Simulation summary

At the BEEF-vdW level, Ti2HfSnS8 (titanium hafnium tin sulfide) in P-1, triclinic (remark: doubtful: it includes the strain energy of another functional's geometry) shows an energy of mixing from TiSnS4 and TiHfS4 in the C2/m structure of 14.98 meV/atom.